First-principles data

Ti3Pd3GeSi2 (space group P-62m) / optB86b-vdW / cell volume per atom 15 Å³/atom